Simulation summary

Within DFT-r2SCAN, Mo2V3 [R-3m, rhombohedral] is found to have an electrical resistivity at 300 K of 13.8 micro-ohm cm.
Au2KPSe4 [I222, orthorhombic] (at 4.5 GPa) was studied in GW (G0W0 from r2SCAN), where its theoretical bandgap equals 1.02 eV.
MoTiSi2C4 [P3m1, trigonal] (at 12 GPa) was studied in vdW-DF2, where its electronic density of states near the Fermi level (within about 0.2 eV) equals 0.243 states/eV per atom.
Ga2Sc2Y3N7 [I4/mmm, tetragonal] (on the lattice of Y3Sc2In2N7) was studied in HSE12s, where its theoretical smallest valence-to-conduction band gap at the same k-point equals 1.358 eV.
CdMg5S2Se2Te2 [P1, triclinic] (on the lattice of Mg5ZnS2Se2Te2) was studied in DFT-PBEsol (remark: without LO-TO splitting), where its highest optical phonon frequency at Γ equals 355 cm-1.
Zn3HgS3Te [R3m, rhombohedral] (+1.6% uniaxial strain along [1-100]) was studied in r2SCANh+SOC, where its E(ε) − E(0) equals 1.208 meV atom⁻¹ and its applied uniaxial stress (σ > 0 for tension) equals 1.153 GPa.
Within rVV10, Ge2MnSe4 [R-3m] (at 2 GPa) is found to have a net magnetic moment μ of 0.39 μB/atom.
Mg3Se2Te [Imm2, orthorhombic] was studied in DFT (LDA) (remark: without LO-TO splitting), where its highest optical phonon frequency at Γ equals 296 cm-1.
Within HISS+SOC, MgSrBaAs2 [Cmc2_1, orthorhombic] (at 1.5 GPa) is found to have a theoretical bandgap of 1.64 eV.
Ni3Pd3In2Sn4 [Imm2] was studied in DFT-PBEsol, where its formation energy equals -0.38 eV atom⁻¹.
TaZr2Se4Te2 [C2/m, monoclinic] was studied in r2SCAN+D3(BJ), where its lowest optical-branch frequency at the BZ center (negative for an imaginary mode) equals 58.68 cm-1.
Within optB88-vdW, CuO [P4_2/mmc, tetragonal] is found to have a lowest optical-branch frequency at the BZ center (negative for an imaginary mode) of 175.8 cm-1.